First-principles data

* Sr2ZnPdO5 in No. 36: r2SCAN with HSE06 band edges (remark: only lower bounds) p-type pinning energy E_pin(p) − E_VBM 0.72 eV, n-type Fermi-level limit below the conduction band edge 0.07 eV
* cubic yttrium oxide in No. 206, O interstitial next to a Si-for-Y substitution: r2SCAN (remark: the host may rearrange around Si_Y–O_i(+3)) binding energy ((Si_Y–O_i)[+3] from Si_Y[+2] + O_i[+1], energy cost of separating the pair) 0.35 eV
* ordered Mg0.2Cd0.8S in No. 160, excess electron self-trapped as a small polaron: r2SCAN+rVV10 (remark: no self-trapped carrier was found) polaron self-trapping energy 0.00 eV
* Li3Ga2 in R-3m, (0001) surface, ending in half a plane of Li over Li and Ga: r2SCAN work function Φ 2.85 eV
* rock-salt strontium selenide in No. 225, Li interstitial defect: r2SCAN+rVV10 with HSE06 band edges E(0/+1) - E_VBM 3.02 eV, donor ionization energy (0/+1) 0.05 eV
* TiCu2P in I41/amd, neutral Ti vacancy, Ti-rich: r2SCAN defect formation energy without geometry optimisation 2.47 eV, total magnetic moment change ΔM 0.0 Bohr magnetons
* α-germanium, Sn substitutional next to a B substitutional: r2SCAN binding energy ((B_Ge–Sn_Ge)[-1] from B_Ge[-1] + Sn_Ge[0], energy cost of separating the pair) 0.15 eV
* YVO4 in I41/amd, interstitial H: r2SCAN with HSE06 band edges E(0/+1) - E_VBM 3.52 eV, donor ionization energy (0/+1) 0.97 eV
* ZrGeF6 in No. 67: HSE06 computed monolayer bandgap E_g 6.05 eV
* La3CuSiSe7 in No. 173, Al-for-Si substitution: HSE06 acceptor ionization energy (-1/0) 0.06 eV, E_CBM - E(-1/0) 2.21 eV
* tin(II) hydrogen phosphate in No. 14, Cl-for-O substitution, 4e Wyckoff site, (x, y, z) = (0.49, 0.08, 0.77): r2SCAN+rVV10 with HSE06 band edges E(-1/+1) - E_VBM 2.40 eV, E_CBM - E(-1/+1) 2.05 eV
* InV(BF4)F2 in P1: r2SCAN+U+rVV10 exfoliation energy (E_exf) 8.7 meV Å⁻², layer exfoliation energy (ΔE_exf) 23 meV/atom, vacuum level difference between the two sides of the monolayer 0.25 eV, net magnetic moment of the monolayer 3 μB per formula unit, overall nucleus-to-nucleus thickness of the 2D sheet 4.16 Å